DFT results

We ran PBEsol on r²SCAN+rVV10 geometries on a shorted capacitor of monoclinic (P21/c) Hf₀.₅Zr₀.₅O₂ (001) between Ta-ended TaN(111) electrodes (8 cation planes thick, ordered alloy, clamped to the polar phase's lattice, twofold axis a along the polar phase's long axis, rock-salt TaN strained to fit the film, abrupt single-domain model) (remark: not checked against measurements; a band edge may be pinned at the Fermi level; an electrode reconstructed in the reference capacitor) and found that its interface-and-field contribution to the energy relative to the polar capacitor is 0.08 J m-2.